Simulation summary

* Ce-substituted Pca2₁ HfO₂, 12.5% of cation sites, (111) film at 0% biaxial strain, one quasi-random Hf28Ce4O64 cell, uniform polarization reversal through the tetragonal structure: DFT (r2SCAN) (remark: the same calculation in r2SCAN+rVV10 missed its lab check; real films switch at far lower fields) homogeneous-switching coercive field from the path's steepest slope, forward 14.8 MV/cm, intrinsic switching field from the maximum slope of the energy path, backward 14.0 MV/cm
* polar orthorhombic HfO₂ (space group Pca2_1) with 6.25% of the cations replaced by Al and 6.25% by V, stress-free, one quasi-random Hf28Al2V2O64 cell, uniform polarization reversal with oxygen crossing the cation planes, through Pbcm: DFT (PBEsol) (remark: the same calculation in r2SCAN+rVV10 missed its lab check; real films switch at far lower fields) homogeneous-switching coercive field from the path's steepest slope, forward 12.5 MV/cm, intrinsic switching field from the maximum slope of the energy path, backward 13.8 MV/cm
* Hf₀.₅Zr₀.₅O₂, polar orthorhombic Pca21 structure, O sublattice 3.12% vacant with no charge compensation, (111) film at +2% biaxial strain, one quasi-random Hf16Zr16O62 cell, uniform polarization reversal with the polar and spacer layers swapping roles: r2SCAN+rVV10 (remark: this method missed its lab check; another path to the same state is lower; real films switch at far lower fields) homogeneous-switching coercive field from the path's steepest slope, forward 15.1 MV/cm, intrinsic switching field from the maximum slope of the energy path, backward 12.3 MV/cm
* polar orthorhombic (Pca21) ZrO₂ with N on 3.12% of the anion sites and compensating vacancies on 1.56% of the O sites, (111) film at -2% biaxial strain, Zr32O61N2 cell, uniform polarization reversal through the tetragonal structure: DFT (r2SCAN) (remark: the same calculation in r2SCAN+rVV10 missed its lab check; real films switch at far lower fields) homogeneous-switching coercive field from the path's steepest slope, forward 8.2 MV/cm, intrinsic switching field from the maximum slope of the energy path, backward 5.2 MV/cm
* wurtzite GaN alloyed with Li and Hf at 2.08% and 4.17% of the cation sites, respectively, stress-free, one quasi-random Ga45Hf2LiN48 cell, uniform polarization reversal through the layered hexagonal structure: DFT (PBEsol) (remark: the same calculation in r2SCAN+rVV10 missed its lab check; real films switch at far lower fields) homogeneous-switching coercive field from the path's steepest slope, forward 33.6 MV/cm, intrinsic switching field from the maximum slope of the energy path, backward 33.6 MV/cm
* polar orthorhombic (Pca21) HfO2 with Al on 12.5% of the cation sites and compensating vacancies on 3.12% of the O sites, (001) film at -2% biaxial strain, one quasi-random Hf28Al4O62 cell, uniform polarization reversal with oxygen crossing the cation planes, through Pbcm: r2SCAN+rVV10 (remark: this method missed its lab check; a more distorted form of the stress-free polar phase is lower; real films switch at far lower fields) homogeneous-switching coercive field from the path's steepest slope, forward 18.0 MV/cm, intrinsic switching field from the maximum slope of the energy path, backward 18.2 MV/cm
* polar orthorhombic ZrO₂ (space group Pca2_1) with 3.12% of the cations replaced by Zn and 3.12% by W, stress-free, one quasi-random Zr30ZnWO64 cell, uniform polarization reversal with oxygen crossing the cation planes, through Pbcm: DFT (r2SCAN) (remark: the same calculation in r2SCAN+rVV10 missed its lab check; real films switch at far lower fields) homogeneous-switching coercive field from the path's steepest slope, forward 14.4 MV/cm, intrinsic switching field from the maximum slope of the energy path, backward 14.4 MV/cm
* wurtzite AlN with 4.17% Zn on the cation sublattice and 4.17% O on the anion sublattice, stress-free, one quasi-random Al46Zn2N46O2 cell, uniform polarization reversal through the layered hexagonal structure: DFT-LDA (remark: the same calculation in r2SCAN+rVV10 missed its lab check; real films switch at far lower fields) homogeneous-switching coercive field from the path's steepest slope, forward 28.0 MV/cm, intrinsic switching field from the maximum slope of the energy path, backward 28.1 MV/cm